First-principles data

- AgMgInSe3 (silver magnesium indium selenide) (space group Cm): hybrid DFT (HSE06) calculated minimum direct band gap 1.248 eV
- Mg3ZnO4 (space group Cmmm), +1% biaxial strain in the (001) plane: GW (G0W0@HSE06) calculated minimum direct band gap 6.446 eV
- SnPb4S3Se2 (space group Imm2), (100) plane strained biaxially by -1%: GW (G0W0@HSE06) calculated minimum direct band gap 0.378 eV
- Ba2GeS4 (space group Ama2), constrained to the Ba2SiS4 lattice: DD-r2SCANH calculated minimum direct band gap 4.625 eV
- InGa2Al3P6 (indium gallium aluminum phosphide) (space group P3m1): DFT (LDA) calculated minimum direct band gap 1.000 eV
- AgFeS2 (silver iron sulfide) (space group I-4): hybrid DFT (HSE06) calculated minimum direct band gap 2.131 eV, largest atomic spin magnetic moment 3.794 μ_B
- ZrS3 (zirconium sulfide) (space group P21/m), -3.6% biaxial (001) strain at constant perpendicular cell length: HSE06+D3(BJ) calculated minimum direct band gap 1.588 eV [observed: unstrained ZrS3 (ZrSe3 type, P21/m): smallest direct gap = 2.57 eV (single crystal, E perpendicular to b, optical absorption)]
- SrGeNb2O8 (space group C2/m), (001) plane strained biaxially by -3%: SOGGA11-X calculated minimum direct band gap 8.046 eV
- Ag2ZrSeTe2 (space group Cmc21): hybrid DFT (HSE06) calculated minimum direct band gap 0.676 eV
- YAlO3 (yttrium aluminum oxide) (space group Imma), uniaxial strain ε = -1% along [100]: DD-r2SCANH+SOC calculated minimum direct band gap 7.232 eV
- CuAu-ordered AlCuSe2 (space group P-4m2), uniaxial strain ε = +1.6% along [110]: HSE06+D3 calculated minimum direct band gap 2.087 eV, E_strained − E_unstrained 0.660 meV/atom, uniaxial stress (tension positive) 0.673 GPa [observed: unstrained AlCuSe2 (I-42d): band gap = 2.7 eV]
- ZrSrO2Te (space group P4mm): hybrid DFT (HSE06) calculated minimum direct band gap 2.558 eV
- 3C-SiC (space group F-43m), [110], [001] shear strain component = +0.75%: hybrid DFT (HSE06) calculated minimum direct band gap 5.704 eV [observed: unstrained SiC (cubic, F-43m): smallest direct gap = 6.0 eV (300 K)]
- K2NaIrH6 (potassium sodium iridium hydride) (space group Fm-3m), (110) plane strained biaxially by -1.6%: hybrid DFT (HSE06) calculated minimum direct band gap 3.946 eV
- LiAgB2Se4 (space group I-4), on the lattice of LiAgB2S4: vdW-DF3-opt1 calculated minimum direct band gap 2.136 eV
- Cs2SbO3F (space group I4mm): hybrid DFT (HSE06) calculated minimum direct band gap 2.868 eV